Simulation summary

WTiO4 (tungsten titanium oxide) (No. 51) by PBEsol -> density of states within about 0.4 eV of the Fermi level 0.346 states/eV per atom
rock-salt ZrN by rVV10 -> density of states within about 0.4 eV of the Fermi level 0.327 states/eV per atom
NaGa3 (Fm-3m) by PBE (remark: doubtful) -> density of states within about 0.4 eV of the Fermi level 0.304 states/eV per atom
Nb3AsP2 (No. 44), substitutional Pb on the As site (Pb_As) (site 2 of 2), dopant: Pb, 25% by PBE -> density of states within about 0.4 eV of the Fermi level 0.361 states/eV per atom